Simulation summary

We ran LC-ωPBE on a Si dangling bond (backed by three Si) near the interface of HfSiO4 on Si(001) (0.6 Å into the Si from interface 1, the upper (001) face of Si against HfSiO4, total charge 0, reaction: among the atoms of Si• + HCl, a step that breaks Cl-H and forms Si-H) (remark: one path at one site in one model; a more direct path may be much lower; not checked against measurements) and found that its apparent activation energy relative to the separated neutral dangling bond and gas-phase HCl is 0.99 eV.